RPBE//rev-vdW-DF2 predicts that AlF<sub>3</sub>* dissociation to AlF<sub>2</sub>* + F* at the (111) surface of platinum (remark: this method puts whole depositions too far uphill) has a Δ<sub>r</sub>E for separately adsorbed species of 1.11 eV. PBE0-D3(BJ)//ωB97X-D3(BJ) predicts that the vapor-phase protolysis WO<sub>2</sub>Cl<sub>2</sub> + CH<sub>3</sub>CH(CH<sub>3</sub>)OH -> WO<sub>2</sub>(CH<sub>3</sub>CH(CH<sub>3</sub>)O)Cl + HCl (remark: the same calculation in ωB97M-V missed its lab check on activation energies) has a ΔH‡ (298 K, singlet path, vs. separated reactants) of 5.2 kJ/mol. r2SCAN+rVV10 predicts that a single Hf adatom on Al(111) has a nearest-neighbor Al distance at the saddle point of the minimum-barrier hop of 2.55 Å, a transition-state height above the clean surface's topmost atom, for the lowest-barrier hop of 1.87 Å and a Hirshfeld spin moment (absolute value) of the diffusing adatom at the top of the lowest hopping barrier of 0.06 Bohr magnetons. LAK on r2SCAN geometries predicts that an O atom (bonded to 2 In and 2 Zn; 2.82 Å from the defect) at an O vacancy (charge 0; the missing O was bonded to 1 In and 3 Zn; nearest metals In at 1.5 Å, Zn at 1.9 Å, Zn at 2.2 Å, Zn at 2.9 Å and Zn at 3.3 Å) in amorphous InZnO_x (In/Zn = 1/1) (remark: such values missed their lab check; a learned potential made the glass) has a ¹⁷O quadrupole coupling constant (C_Q) of -1.23 MHz. HISS gives the P–Ca complex (P<sub>N</sub>–Ca<sub>Ga</sub>) in alpha-GaN (net spin 1 μB at charge +2 and 0 μB at charge +1, in a metastable form at charge +1) (remark: it has rearranged away from the named sites; one charge is never the lowest (negative U); such values missed their lab check) a vertical emission energy for recombination of a conduction band electron with the defect in charge state +2 of 2.07 eV, an E<sub>opt</sub> (vertical), electron photoionization to the conduction band from charge +1 of 3.77 eV, a vertical photoluminescence energy for hole capture at charge +1 of 0.29 eV and a vertical optical ionization energy, hole to the valence band, initial charge state +2 of 1.99 eV. optB88-vdW//rev-vdW-DF2 gives the reaction Ru(PhEt)(chd)* → Ru(chd)* + PhEt* on Ru(0001) precovered with 7.5 CO per nm² (1.59 nm² cell, PhEt: ethylbenzene, chd: 1,3-cyclohexadiene) (remark: the same calculation in rev-vdW-DF2 missed its lab check on clean surfaces' barriers; the clean surface's value is doubtful; DFT didn't follow the whole path; the saddle is mainly another motion than the bond's breaking) a coverage-induced shift of the transition-state energy from its clean-surface value, both relative to the gas phase of -0.05 eV. PBEsol ΔSCF on r2SCAN+rVV10 geometries predicts that a surface Hf atom (bonded to 7 O; 1.6 Å below the adsorbate-free surface's top heavy atom) beside intact adsorbed SiH2(NMe2)2 on hydroxylated monoclinic HfO<sub>2</sub> (-111) facet with 2.3 terminal OH and 2.3 μ-OH groups per nm² (coverage 0.76 per nm²) (remark: its lab check passed, but had no case like this; its calibration, in a metal, may not carry over; a bond of the surface opens; less sure for a transition metal in a compound) has a Hf 4f7/2 core ionization energy (relative to the vacuum level of the surface with no adsorbate, calibrated using one experimental peak) of 20.90 eV. r2SCAN+rVV10 predicts that one H2O molecule in amorphous Nb2O5 (at one cell's lowest site, centred 2.4 Å from the nearest atom of the undisturbed glass, closest contact H to O 1.64 Å, at rest) (remark: a learned potential made the glass; for the intact gas, which may also react with the glass) has a Bader charge q<sub>mol</sub> of the molecule of 0.04 e, a length of the molecule's longest bond of 0.994 Å, a maximum displacement magnitude among the glass matrix atoms of 0.25 Å and a distortion energy of the glass matrix of 0.53 eV. rev-vdW-DF2 gives the band of the antisymmetric deformation of CH3 bonded to O (4 modes per cell) at the reacting site after the step N-H* + SiPh(OMe)3 → N-SiPh(OMe)2* + MeOH on β-Si3N4(0001) with 6.0 NH2 and 6.0 NH per nm² (1.5 nm² cell) (remark: not checked against measurements; the product may have lower forms) an absolute IR intensity A per cell (E-field perpendicular to the surface) of 3.3 km/mol. HISS gives the Ga–Al complex (Ga<sub>Si</sub>–Al<sub>Si</sub>) in diamond cubic Si (net spin 1 μB at charge -1 and 0 μB at charge -2) (remark: the pair isn't bound at some charges; from an extrapolated curve; such barriers missed their lab check, and real ones can be far lower) a ΔE<sub>b</sub> for hole capture, q = -2 (classical, from potential energy curves along the configuration coordinate) of 1.92 eV. optB88-vdW//rev-vdW-DF2 gives the reaction Rh(acac)(CO)2* → Rh(CH3C(O)CHC(CH2)O)(CO)2* + H* on Rh(211) precovered with 1.7 acac per nm² (1.78 nm² cell, acac: acetylacetonate) (remark: the same calculation in rev-vdW-DF2 missed its lab check on clean surfaces' barriers; it binds differently on the clean surface) a coverage-induced shift of the transition-state energy from its clean-surface value, both relative to the gas phase of 1.32 eV. r2SCAN ΔSCF on HSE06 geometries predicts that an O atom (bonded to 1 H at 0.96 Å, 1 Si at 1.69 Å and 1 Hf at 2.40 Å; bonded to the added H; 1.0 Å into the amorphous SiO2 from the interface) at an O vacancy with added 2 H (charge +4; 0.5 Å into the amorphous SiO2 from the interface) in a stack of HfO<sub>2</sub> (monoclinic, (001) orientation) on SiO<sub>2</sub> (amorphous) (remark: atoms' shifts narrowly missed their lab check; one small model of the interface; atoms move off their sites; the passivant doesn't stay bonded at the defect) has a defect-induced shift in the O 1s binding energy of the same atom of 4.38 eV. HSE06 at r2SCAN's lattice gives the N–Mg complex (N<sub>O</sub>–Mg<sub>Al</sub>) in theta-Al<sub>2</sub>O<sub>3</sub> (charge +1, at a 3-fold site of O, C1 symmetry) a d(N–O) at the defect of 1.373 Å. binary-encounter-Bethe (BEB) theory on G0W0 levels//ωB97X-D3(BJ) predicts that gaseous WCp(CO)2 (name: dicarbonyl(cyclopentadienyl)tungsten) (remark: not checked against measurements; a ground state's spin is unsure) has a Maxwellian-averaged ionization rate coefficient at an electron temperature of 2 eV of 1.5e-15 m³/s, a Maxwellian-averaged ionization rate coefficient at an electron temperature of 3 eV of 8.3e-15 m³/s, a Maxwellian-averaged ionization rate coefficient at an electron temperature of 5 eV of 4.1e-14 m³/s and a Maxwellian-averaged ionization rate coefficient at an electron temperature of 10 eV of 1.8e-13 m³/s. DFT-r2SCAN predicts that the (210) surface of NiAl (space group Pm-3m) (15.4 Å slab, relaxed in the 1×1 cell, cut between atomic planes 0.64 Å apart, with Ni outermost on one side and Al on the other, on the side cut with Al outermost, for the Ni atom 1.79 Å below the outermost atom) (remark: r2SCAN probably overstates the clean faces' magnetism) has an out-of-plane displacement Δz from the bulk site (positive outward) of 0.06 Å, a lateral atomic relaxation from the bulk-truncated position of 0.06 Å, a net Bader charge of -1.93 e and a d<sub>min</sub>(Ni-Al) of 2.444 Å. TASK predicts that a near-interface O_i at the Al<sub>0.25</sub>Ga<sub>0.75</sub>N(0001)/Al<sub>2</sub>O<sub>3</sub> interface (5.9 Å into the Al0.25Ga0.75N from interface 1, the Ga face, (0001), of Al0.25Ga0.75N against Al2O3, bonded to 1 Al + 3 Ga at charge +2, bonded to 1 Al + 2 Ga at charge -2) (remark: one site in one model; a metastable level in HSE06; its depth differs with its charge; the same calculation in HSE06 missed its lab check) has a Fermi level position above the Al<sub>0.25</sub>Ga<sub>0.75</sub>N VBM where the stable charge state changes between -1 and -2 of 1.96 eV. r2SCAN on HSE06 geometries predicts that Pd on C's site in C (space group Fd-3m) (charge 0, spin 1, about C3v symmetry, nucleus: C with 4 C at 1.52 to 1.55 Å, 3.87 Å from the atom with the most spin, mean of 3 alike) has a local spin population from Voronoi analysis of 0.019 electrons. DD-RSH-CAM predicts that H on the P site in ordered In<sub>0.25</sub>Al<sub>0.75</sub>P (space group P-43m, no. 215) (an ordered alloy) has a shortest H–Al separation, defect charge -2 of 1.59 Å and a displacement of H from the lattice site in charge state -2 of 1.08 Å. LDA on PBEsol geometries predicts that As randomly substituted for Cu in Cu (space group Fm-3m, no. 225) (12.0 per 100 lattice sites) has a g(E<sub>F</sub>), electronic density of states per atom at the Fermi level of 0.30 states/(eV atom). RPBE on r2SCAN+rVV10 geometries gives a wurtzite-type GaN(0001) capacitor with V-terminated VN(111) electrodes at zero bias (8 cation planes thick, rock-salt VN strained to fit the film, single domain) (remark: the same calculation in r2SCAN+rVV10 missed its lab check; an interface reacted; carriers spilled into the film in r2SCAN+rVV10, so barriers and fields reflect a pinned band edge, not the interface; includes any change in the interface's bonding) a ΔΦ<sub>B</sub> for electrons (P away from electrode − P toward electrode) of -2.05 eV. r2SCAN+rVV10 predicts that FE Hf<sub>0.5</sub>Zr<sub>0.5</sub>O<sub>2</sub>(111) (Pca2_1) between (111)-oriented rhodium plates with no voltage across them (6 cation planes thick, ordered alloy, fcc Rh strained to fit the film, abrupt single-domain model, polarization counted from cubic fluorite, with 1/2 O added and 1/2 H added for each outermost cation at its top interface, polarized toward the top interface, at the interface that the polarization points toward) (remark: not checked against measurements) has a H(film)–Rh(electrode) contacts per unit interface area of 6.6 per nm², a minimum H(film)–Rh(electrode) interatomic distance d<sub>min</sub> of 1.79 Å, an average H(film)–Rh(electrode) contact distance of 1.81 Å, an O(film)–Rh(electrode) contacts per unit interface area of 13.3 per nm², a minimum O(film)–Rh(electrode) interatomic distance d<sub>min</sub> of 2.00 Å and an average O(film)–Rh(electrode) contact distance of 2.11 Å. LAK on r2SCAN geometries gives rutile GeO<sub>2</sub> (P42/mnm) with a 2.08% Sb fraction on the Ge sublattice (7.5×10²⁰ cm⁻³) (periodic array of neutral dopants, at the undoped r2SCAN lattice, no spin-orbit coupling) (remark: not checked against measurements) a number of conduction electrons per impurity atom of 1. HISS gives H-decorated B_C near the interface of SiO<sub>2</sub> on 4H-SiC(11-20) (2.2 Å into the 4H-SiC from interface 1) (remark: one site in one model; a metastable level in HSE06; the same calculation in HSE06 missed its lab check) a position of the +1/0 charge transition level relative to the valence-band maximum of 4H-SiC of 0.46 eV. HSE06 on r2SCAN geometries gives an In atom (bonded to 5 O; 2.94 Å from the defect) at an O vacancy (charge +2; the missing O was bonded to 4 In; nearest metals In at 2.4 Å, In at 2.4 Å, In at 2.7 Å, In at 2.9 Å and Zn at 3.6 Å) in amorphous InZnO_x (In/Zn = 2/1) (remark: such values missed their lab check, which had only other elements; a learned potential made the glass) a ¹¹⁵In NMR quadrupolar coupling parameter C_Q of 465 MHz. PW6B95-D3(BJ)//ωB97X-D3(BJ) predicts that the gas-phase conversion of GeCl<sub>4</sub> to GeCl<sub>3</sub>OCH<sub>2</sub>CH<sub>3</sub> via protonolysis by CH<sub>3</sub>CH<sub>2</sub>OH with release of HCl has a heat of reaction ΔH at 298 K of 17.2 kJ/mol. r2SCAN+rVV10//rev-vdW-DF2 predicts that chd adsorbed on Mo(110) precovered with 10.7 O per nm² (1.12 nm² cell, chd: 1,3-cyclohexadiene) (remark: the same calculation in rev-vdW-DF2 missed its lab check on clean surfaces; the layer rearranges into a higher form than its reference, and a lower one may exist; the layer has a lower arrangement that the search missed) has an adsorption energy (negative values indicate binding) of -2.43 eV and a ΔΔE_ads vs. clean surface (positive = weaker binding) of 0.61 eV. PBEsol on r2SCAN geometries gives Os on the Ru site in TiRu (space group Pm-3m, no. 221) (remark: not checked against measurements) a defect formation energy of dissolved Os, chemical potentials fixed by bulk Os and bulk Ru of 0.10 eV. r2SCAN molecular dynamics predicts that a struck Te lattice atom in Sb<sub>2</sub>Te<sub>3</sub> (tetradymite structure, bonded to 3 Sb, 140-atom cell at 0 K, at r2SCAN+rVV10's lattice, kicked along [0.93 -1 0.07 0.06], 19° from pointing at a bonded neighbour, on a line that passes 1.0 Å from the Sb atom 2.8 Å ahead) (remark: not checked against measurements) has a TDE for any surviving defect of 18.0 eV and a displacement threshold energy E<sub>d</sub> for creating a Frenkel pair of any atom of 18.0 eV. r2SCAN with semicore states predicts that a Ga atom (bonded to 6 O at 1.92 to 2.27 Å) in amorphous Ga-Zn oxide (Ga:Zn = 1:1) (defect-free, quenched sample 7) (remark: such values missed their lab check; a learned potential made the glass) has a quadrupole interaction constant C_Q of the ⁷¹Ga nucleus of 14.2 MHz. optB88-vdW on rev-vdW-DF2 geometries gives an ordered monolayer of the phosphonic acid C11H23O3P (R-PO(OH)2 → RPO3H* + ½ H2, R = undec-10-enyl) on clean Ag(111) (3.97 molecules per nm², 2 per cell) (remark: not checked against measurements; noisy by about 0.05 eV) a work function of the bare surface of 4.81 eV. optB88-vdW on rev-vdW-DF2 geometries predicts that an ordered monolayer of the thiol C12H26S (R-SH → RS* + ½ H2, R = dodecyl) on clean Co(0001) (3.81 molecules per nm², 1 per cell) (remark: this kind of calculation missed its lab check; such changes were mostly too negative; noisy by about 0.05 eV) has an overlayer-induced change in work function ΔW of -1.75 eV. RPBE//r2SCAN+rVV10 predicts that the reaction O-H* + Si(OMe)4 + NH3 → O-Si(OMe)3* + MeOH + NH3 (first ligand exchange) on α-cristobalite SiO<sub>2</sub>(101) surface with 4.9 single silanol groups/nm² (1.63 nm² cell) (remark: not checked against measurements) has a pre-reaction co-adsorption energy of both molecules, negative if bound of -0.26 eV, a reaction energy from separated reactants to separated products of -0.05 eV, a ΔE from infinitely separated reactants to infinitely separated products for the best of the sites tested of -0.22 eV, an energy of reaction with all products still adsorbed, relative to the isolated reactants of -0.29 eV and an E<sub>des</sub> (both gaseous products) of 0.24 eV.